Calculations on cubic Ra2HgSn in Fm-3m with DFT-r2SCAN yield a volume of 40.8 Å³ per atom.
With r²SCAN+U, we obtain for monoclinic Ag2CuP2O7 in C2/c a volume of 13.4 Å³ per atom.